Calculated properties

According to r²SCAN, LaZnAsO (space group R-3m) has an E_f of -2.06 eV/atom.

At the HISS level, Ge3N2 (space group R-3m) shows a calculated band gap Eg of 0.00 eV.

At the HSE06 level, Ca2Pd2In (space group Immm) (on the lattice of Ca2Pd2Ag) shows an electronic DOS in a window of about ±0.2 eV centered on the Fermi energy of 0.429 states/eV per atom.

According to r2SCAN+SOC, MoPAs (space group C2/m) has an electronic DOS in a window of about ±0.2 eV centered on the Fermi energy of 0.229 states/eV per atom.